PtGa2/germanium(001) by r2SCAN with HSE06 band edges (remark: this method failed a lab check: a barrier's change between two nitrides or other such compounds on Si or Ge) => electron barrier 0.704 eV, hole barrier -0.0513 eV
1L zirconium triselenide on a Ta2Se electrode by r2SCAN+rVV10 with HSE06 band edges (remark: this method failed a lab check: a barrier's change between two contacts, against spectra) => electron barrier 0.602 eV, hole barrier 0.621 eV
a-Y0.6Si0.4O1.7 on 4H-SiC by r2SCAN with hybrid band edges (remark: a learned potential made the glass; this method failed a lab check: barrier for electrons) => electron barrier 1.33 eV
cubic barium sulfide (100) with a body-centered tetragonal indium(110) overlayer by r2SCAN+rVV10 with HSE06 band edges (remark: this method failed a lab check: a barrier's change between two metals on one substrate) => electron barrier 0.833 eV, hole barrier 2.23 eV
cubic barium stannate (100) with a tetragonal Pt3Ge(101) overlayer by r2SCAN+rVV10 with HSE06 band edges (remark: this method failed a lab check: a barrier's change between two metals on one substrate) => electron barrier 0.135 eV, hole barrier 2.45 eV
cubic barium oxide (100) with a monoclinic Ta2Se3(10-1) overlayer by r2SCAN+rVV10 with HSE06 band edges (remark: this method failed a lab check: a barrier's change between two metals on one substrate) => electron barrier 2.50 eV, hole barrier 0.731 eV
tetragonal barium orthostannate (001) with a fcc aluminum(100) overlayer, coincidence cell 2 by r2SCAN+rVV10 with HSE06 band edges (remark: this method failed a lab check: a barrier's change between two metals on one substrate) => electron barrier 0.0831 eV, hole barrier 4.34 eV
hafnium/beryllium telluride (001) by r2SCAN with HSE06 band edges (remark: this method failed a lab check: a barrier's change between two contacts on one III–V crystal; this method failed a lab check: a barrier's change between two nitrides or other such compounds on Si or Ge) => electron barrier 1.02 eV, hole barrier 1.39 eV
cubic calcium sulfide (100) with a hexagonal samarium(0001) overlayer by r2SCAN+rVV10 with HSE06 band edges (remark: this method failed a lab check: a barrier's change between two metals on one substrate; 4f levels left out) => electron barrier 0.334 eV, hole barrier 3.06 eV
Im-3m Fe(110) on F-43m BeS(110) by r2SCAN+rVV10 with HSE06 band edges (remark: this method failed a lab check: a barrier's change between two metals on one substrate) => electron barrier 1.38 eV, hole barrier 2.70 eV
Fm-3m Ir(110) on F-43m BeS(110) by r2SCAN+rVV10 with HSE06 band edges (remark: this method failed a lab check: a barrier's change between two metals on one substrate) => electron barrier 1.89 eV, hole barrier 2.19 eV
P213 RhSi(110) on F-43m ZnS(110) by r2SCAN+rVV10 with HSE06 band edges (remark: this method failed a lab check: a barrier's change between two metals on one substrate) => electron barrier 1.48 eV, hole barrier 1.92 eV
Yb3Ge5 on InAs(001) by r2SCAN with HSE06 band edges (remark: this method failed a lab check: a barrier's change between two contacts on one III–V crystal; this method failed a lab check: a barrier's change between two nitrides or other such compounds on Si or Ge) => electron barrier -0.331 eV, hole barrier 0.580 eV
zirconium disilicide/beryllium telluride (001) by r2SCAN with HSE06 band edges (remark: this method failed a lab check: a barrier's change between two contacts on one III–V crystal; this method failed a lab check: a barrier's change between two nitrides or other such compounds on Si or Ge) => electron barrier 1.43 eV, hole barrier 0.978 eV
tetragonal lanthanum copper oxysulfide (001) with an orthorhombic FeAl3Si2(001) overlayer, coincidence cell 2 by r2SCAN+rVV10 with HSE06 band edges (remark: this method failed a lab check: a barrier's change between two metals on one substrate) => electron barrier 1.46 eV, hole barrier 1.40 eV
tungsten carbide/InGaP2(110) by r2SCAN with HSE06 band edges (remark: this method failed a lab check: a barrier's change between two contacts on one III–V crystal; this method failed a lab check: a barrier's change between two nitrides or other such compounds on Si or Ge) => electron barrier 0.730 eV, hole barrier 1.00 eV
tetragonal tin dioxide (100) with a pyrite-type copper disulfide (110) overlayer by r2SCAN+rVV10 with HSE06 band edges (remark: this method failed a lab check: a barrier's change between two metals on one substrate) => electron barrier -0.127 eV, hole barrier 2.98 eV
Pnma TiSi(110) on Imma Zn2SnO4(100) [spinel (110)] by r2SCAN+rVV10 with HSE06 band edges (remark: this method failed a lab check: a barrier's change between two metals on one substrate) => electron barrier 0.0509 eV, hole barrier 2.76 eV
enargite Cu3AsS4(010) with an orthorhombic dicobalt silicide (001) overlayer by r2SCAN+rVV10 with HSE06 band edges (remark: this method failed a lab check: a barrier's change between two metals on one substrate) => electron barrier 0.485 eV, hole barrier 0.484 eV
tetragonal copper gallium telluride (103) with a trigonal dititanium oxide (01-11) overlayer by r2SCAN+rVV10 with HSE06 band edges (remark: this method failed a lab check: a barrier's change between two metals on one substrate) => electron barrier 0.512 eV, hole barrier 0.688 eV
terbium/AlGaAs2(001) by r2SCAN with HSE06 band edges (remark: this method failed a lab check: a barrier's change between two contacts on one III–V crystal; this method failed a lab check: a barrier's change between two nitrides or other such compounds on Si or Ge; 4f levels left out) => electron barrier 0.364 eV, hole barrier 1.37 eV
tetragonal Ba2ZrO4(001) with a hexagonal NbAu2(11-20) overlayer by r2SCAN+rVV10 with HSE06 band edges (remark: this method failed a lab check: a barrier's change between two metals on one substrate) => electron barrier 0.772 eV, hole barrier 3.84 eV
cubic calcium sulfide (100) with a MAX-phase Ti2GaN(0001) overlayer by r2SCAN+rVV10 with HSE06 band edges (remark: this method failed a lab check: a barrier's change between two metals on one substrate) => electron barrier 0.116 eV, hole barrier 3.28 eV
cubic zinc sulfide (110) with a WC-type molybdenum phosphide (10-10) overlayer by r2SCAN+rVV10 with HSE06 band edges (remark: this method failed a lab check: a barrier's change between two metals on one substrate) => electron barrier 1.59 eV, hole barrier 1.81 eV